Mg-doped wurtzite ZnO with Mg on 33.3% of cation sites, (0001) film at +3% biaxial strain, one quasi-random Zn32Mg16O48 cell | LDA (remark: the same calculation in r2SCAN+rVV10 missed its lab check) | optical permittivity perpendicular to c 4.06 | optical permittivity along c 4.12
w-GaN with Zn at 6.25% of the metal sites and charge-balancing vacancies at 2.08% of the N sites, stress-free, one quasi-random Ga45Zn3N47 cell | r2SCAN (remark: the same calculation in r2SCAN+rVV10 missed its lab check) | optical permittivity perpendicular to c 5.61 | optical permittivity along c 5.79
wurtzite AlN with Si on 12.5% of the cation sites and compensating vacancies on 4.17% of the cation sites, stress-free, one quasi-random Al40Si6N48 cell | HSE06 (remark: the same calculation in r2SCAN+rVV10 missed its lab check) | optical permittivity perpendicular to c 4.13 | optical permittivity along c 4.30
wurtzite Al0.75Sc0.25N with 8.33% of the anions replaced by P, stress-free, one quasi-random Al36Sc12P4N44 cell | LDA (remark: the same calculation in r2SCAN+rVV10 missed its lab check) | optical permittivity perpendicular to c 5.78 | optical permittivity along c 6.32
Ge-doped wurtzite Al0.75Sc0.25N with Ge on 6.25% of cation sites and charge-compensating vacancies on 2.08% of cation sites, stress-free, one quasi-random Al32Sc12Ge3N48 cell | LDA (remark: the same calculation in r2SCAN+rVV10 missed its lab check) | optical permittivity perpendicular to c 5.23 | optical permittivity along c 5.49
wurtzite AlN co-doped with Hf on 4.17% of cation sites and C on 4.17% of anion sites, stress-free, one quasi-random Al46Hf2C2N46 cell | PBEsol (remark: the same calculation in r2SCAN+rVV10 missed its lab check) | optical permittivity perpendicular to c 4.81 | optical permittivity along c 5.12
(Ca, Ti)-codoped w-GaN with Ca on 16.7% and Ti on 16.7% of cation sites, (0001) film at -2% biaxial strain, one quasi-random Ga32Ca8Ti8N48 cell | LDA (remark: the same calculation in r2SCAN+rVV10 missed its lab check) | optical permittivity perpendicular to c 6.46 | optical permittivity along c 6.72
(Mg, Hf)-codoped w-AlN with Mg on 16.7% and Hf on 16.7% of cation sites, (0001) film at -3% biaxial strain, one quasi-random Al32Mg8Hf8N48 cell | PBEsol (remark: the same calculation in r2SCAN+rVV10 missed its lab check) | optical permittivity perpendicular to c 5.21 | optical permittivity along c 5.49
(Zn, W)-codoped w-AlN with Zn on 12.5% and W on 4.17% of cation sites, stress-free, one quasi-random Al40Zn6W2N48 cell | r2SCAN (remark: the same calculation in r2SCAN+rVV10 missed its lab check) | optical permittivity perpendicular to c 4.72 | optical permittivity along c 5.10
(Zn, Mo)-codoped w-GaN with Zn on 12.5% and Mo on 4.17% of cation sites, stress-free, one quasi-random Ga40Zn6Mo2N48 cell | r2SCAN (remark: the same calculation in r2SCAN+rVV10 missed its lab check) | optical permittivity perpendicular to c 6.10 | optical permittivity along c 6.43
wurtzite AlN with Ga on 33.3% of the cation sites, stress-free, one quasi-random Al32Ga16N48 cell | r2SCAN (remark: the same calculation in r2SCAN+rVV10 missed its lab check) | optical permittivity perpendicular to c 4.53 | optical permittivity along c 4.71
w-AlN with 6.25% O on the anion sublattice and 2.08% compensating vacancies on the cation sublattice, (0001) film at +3% biaxial strain, Al47N45O3 cell | r²SCAN+rVV10 (remark: this method missed its lab check) | optical permittivity perpendicular to c 4.17 | optical permittivity along c 4.30